CuAu-I ordered InGaAs2 (space group P-4m2), Te on As's site, an ordered alloy, in its lowest form at each charge / hybrid DFT (HSE06) (remark: not checked against measurements) / change in formation energy at a hydrostatic volume change of -1.5% (charge +1, Fermi level at the valence band top) 90 meV / change in formation energy at a hydrostatic volume change of +1.5% (charge +1, Fermi level at the valence band top) -88 meV / change in formation energy at -2% biaxial strain in the (001) plane (charge +1, Fermi level at the valence band top) 200 meV / change in formation energy at +2% biaxial strain in the (001) plane (charge +1, Fermi level at the valence band top) -154 meV / change in formation energy at -1% strain under uniaxial stress along [100] of the tetragonal cell in the most favourable orientation (charge +1, Fermi level at the valence band top) 78 meV / change in formation energy at +1% strain under uniaxial stress along [100] of the tetragonal cell in the most favourable orientation (charge +1, Fermi level at the valence band top) -20 meV
α-aluminum(III) oxide, C–Si defect pair (C_O–Si_Al), in its lowest form at each charge / hybrid DFT (HSE06) (remark: the supercell may bias an open shell's anisotropy; not checked against measurements) / change in formation energy at a hydrostatic volume change of -1.5% (charge +1, Fermi level at the valence band top) 60 meV / change in formation energy at a hydrostatic volume change of +1.5% (charge +1, Fermi level at the valence band top) -59 meV / change in formation energy at -2% biaxial strain in the (001) plane (charge +1, Fermi level at the valence band top) 128 meV / change in formation energy at +2% biaxial strain in the (001) plane (charge +1, Fermi level at the valence band top) 59 meV / change in formation energy at -1% strain under uniaxial stress along [100] in the most favourable orientation (charge +1, Fermi level at the valence band top) 5 meV / change in formation energy at +1% strain under uniaxial stress along [100] in the most favourable orientation (charge +1, Fermi level at the valence band top) -10 meV
rhombohedral lanthanum aluminium oxide (space group R-3c), Ca–Mg defect pair (Ca_La–Mg_Al), in its lowest form at each charge / hybrid DFT (HSE06) (remark: rough, as the host's stress is far from linear; not checked against measurements) / change in formation energy at a hydrostatic volume change of -1.5% (charge 0) 148 meV / change in formation energy at a hydrostatic volume change of +1.5% (charge 0) -154 meV / change in formation energy at -1% strain under uniaxial stress along [100] in the most favourable orientation (charge 0) -12 meV
β-gallium sesquioxide (space group C2/m), Fe–Ge defect pair (Fe_Ga–Ge_Ga), in its lowest form at each charge / hybrid DFT (HSE06) (remark: the supercell may bias an open shell's anisotropy; not checked against measurements) / change in formation energy at a hydrostatic volume change of -1.5% (charge +1, Fermi level at the valence band top) 16 meV / change in formation energy at a hydrostatic volume change of +1.5% (charge +1, Fermi level at the valence band top) -17 meV / change in formation energy at -2% biaxial strain in the (001) plane (charge +1, Fermi level at the valence band top) 33 meV / change in formation energy at +2% biaxial strain in the (001) plane (charge +1, Fermi level at the valence band top) 56 meV / change in formation energy at -1% strain under uniaxial stress along [100] (charge +1, Fermi level at the valence band top) 9 meV / change in formation energy at +1% strain under uniaxial stress along [100] (charge +1, Fermi level at the valence band top) -8 meV
bixbyite In2O3 (space group Ia-3), Zr on In's site next to interstitial O, in its lowest form at each charge / hybrid DFT (HSE06) (remark: the pair may not be bound; the supercell may bias an open shell's anisotropy; not checked against measurements) / change in formation energy at a hydrostatic volume change of -1.5% (charge +2, Fermi level at the valence band top) 166 meV / change in formation energy at a hydrostatic volume change of +1.5% (charge +2, Fermi level at the valence band top) -162 meV / change in formation energy at -2% biaxial strain in the (001) plane in the most favourable orientation (charge +2, Fermi level at the valence band top) 225 meV / change in formation energy at +2% biaxial strain in the (001) plane in the most favourable orientation (charge +2, Fermi level at the valence band top) -204 meV / change in formation energy at -1% strain under uniaxial stress along [110] in the most favourable orientation (charge +2, Fermi level at the valence band top) 25 meV / change in formation energy at +1% strain under uniaxial stress along [110] in the most favourable orientation (charge +2, Fermi level at the valence band top) -63 meV
4H-carborundum (space group P6_3mc), Be–Ga defect pair (Be_Si–Ga_Si), in its lowest form at each charge / hybrid DFT (HSE06) (remark: the spin is unsure; not checked against measurements) / change in formation energy at a hydrostatic volume change of -1.5% (charge 0) 73 meV / change in formation energy at a hydrostatic volume change of +1.5% (charge 0) -80 meV / change in formation energy at -2% biaxial strain in the (001) plane (charge 0) -97 meV / change in formation energy at +2% biaxial strain in the (001) plane (charge 0) -110 meV / change in formation energy at -1% strain under uniaxial stress along [100] in the most favourable orientation (charge 0) -92 meV / change in formation energy at +1% strain under uniaxial stress along [100] in the most favourable orientation (charge 0) -57 meV
zinc-blende gallium(III) antimonide (space group F-43m), Te atom occupying a Sb lattice site (Te_Sb), in its lowest form at each charge / hybrid DFT (HSE06) (remark: not checked against measurements) / change in formation energy at a hydrostatic volume change of -1.5% (charge +1, Fermi level at the valence band top) 31 meV / change in formation energy at a hydrostatic volume change of +1.5% (charge +1, Fermi level at the valence band top) -30 meV / change in formation energy at -2% biaxial strain in the (001) plane (charge +1, Fermi level at the valence band top) 127 meV / change in formation energy at +2% biaxial strain in the (001) plane (charge +1, Fermi level at the valence band top) 92 meV / change in formation energy at -1% strain under uniaxial stress along [110] (charge +1, Fermi level at the valence band top) 72 meV / change in formation energy at +1% strain under uniaxial stress along [110] (charge +1, Fermi level at the valence band top) 22 meV
rutile SnO2 (space group P42/mnm), Bi on Sn's site, in its lowest form at each charge / hybrid DFT (HSE06) (remark: not checked against measurements) / change in formation energy at a hydrostatic volume change of -1.5% (charge +1, Fermi level at the valence band top) 55 meV / change in formation energy at a hydrostatic volume change of +1.5% (charge +1, Fermi level at the valence band top) -54 meV / change in formation energy at -2% biaxial strain in the (001) plane (charge +1, Fermi level at the valence band top) 42 meV / change in formation energy at +2% biaxial strain in the (001) plane (charge +1, Fermi level at the valence band top) -60 meV / change in formation energy at -1% strain under uniaxial stress along [100] (charge +1, Fermi level at the valence band top) 2 meV / change in formation energy at +1% strain under uniaxial stress along [100] (charge +1, Fermi level at the valence band top) -8 meV
wurtzite GaN (space group P63mc), Os on Ga's site, in its lowest form at each charge / hybrid DFT (HSE06) (remark: not checked against measurements) / change in formation energy at a hydrostatic volume change of -1.5% (charge 0) 72 meV / change in formation energy at a hydrostatic volume change of +1.5% (charge 0) -70 meV / change in formation energy at -2% biaxial strain in the (001) plane (charge 0) 220 meV / change in formation energy at +2% biaxial strain in the (001) plane (charge 0) -254 meV / change in formation energy at -1% strain under uniaxial stress along [100] in the most favourable orientation (charge 0) 3 meV / change in formation energy at +1% strain under uniaxial stress along [100] in the most favourable orientation (charge 0) -67 meV
HfZrO4 (hafnium zirconate) (space group Pc), F–Sr defect pair (F_O–Sr_Hf), an ordered alloy, in its lowest form at each charge / hybrid DFT (HSE06) (remark: not checked against measurements) / change in formation energy at a hydrostatic volume change of -1.5% (charge -1, Fermi level at the valence band top) 273 meV / change in formation energy at a hydrostatic volume change of +1.5% (charge -1, Fermi level at the valence band top) -263 meV / change in formation energy at -2% biaxial strain in the (001) plane (charge -1, Fermi level at the valence band top) 429 meV / change in formation energy at +2% biaxial strain in the (001) plane (charge -1, Fermi level at the valence band top) -428 meV / change in formation energy at -1% strain under uniaxial stress along [100] (charge -1, Fermi level at the valence band top) 51 meV / change in formation energy at +1% strain under uniaxial stress along [100] (charge -1, Fermi level at the valence band top) -52 meV
zinc-blende InP (space group F-43m), Si on In's site next to a vacancy of In, in its lowest form at each charge / hybrid DFT (HSE06) / change in formation energy at a hydrostatic volume change of -1.5% (charge -2, Fermi level at the valence band top) -256 meV / change in formation energy at a hydrostatic volume change of +1.5% (charge -2, Fermi level at the valence band top) 224 meV / change in formation energy at -2% biaxial strain in the (001) plane in the most favourable orientation (charge -2, Fermi level at the valence band top) -517 meV / change in formation energy at +2% biaxial strain in the (001) plane in the most favourable orientation (charge -2, Fermi level at the valence band top) -58 meV / change in formation energy at -1% strain under uniaxial stress along [110] in the most favourable orientation (charge -2, Fermi level at the valence band top) -189 meV / change in formation energy at +1% strain under uniaxial stress along [110] in the most favourable orientation (charge -2, Fermi level at the valence band top) -25 meV
hexagonal lanthanum sesquioxide (space group P-3m1), Hf–O defect pair (Hf_La–O_i), in its lowest form at each charge / hybrid DFT (HSE06) (remark: not checked against measurements) / change in formation energy at a hydrostatic volume change of -1.5% (charge +1, Fermi level at the valence band top) 38 meV / change in formation energy at a hydrostatic volume change of +1.5% (charge +1, Fermi level at the valence band top) -42 meV / change in formation energy at -2% biaxial strain in the (001) plane (charge +1, Fermi level at the valence band top) -82 meV / change in formation energy at +2% biaxial strain in the (001) plane (charge +1, Fermi level at the valence band top) 113 meV / change in formation energy at -1% strain under uniaxial stress along [100] in the most favourable orientation (charge +1, Fermi level at the valence band top) -41 meV / change in formation energy at +1% strain under uniaxial stress along [100] in the most favourable orientation (charge +1, Fermi level at the valence band top) -24 meV